Simulation summary

Q: What does rev-vdW-DF2 give for the reaction Al(Me-amd)(CH3)2* → Al(Me-amd)(CH3)* + CH3* on Al-terminated NiAl(100) (Me-amd: N,N'-dimethylacetamidinate) (remark: this method missed its lab check; close to its periodic image, so may depend on the cell's size)?
A: The activation barrier relative to the adsorbed reactant is 0.51 eV and the ETS − E(gas-phase reactant) is -2.56 eV.